{"compound": "HCHO(ads) on Ir(211)", "method": "rev-vdW-DF2", "shortest bond from adsorbate C to surface Ir [Å]": 2.10, "shortest bond from adsorbate O to surface Ir [Å]": 1.95, "longest C-H bond length within the adsorbate [Å]": 1.11, "C-O bond length within the adsorbate [Å]": 1.39}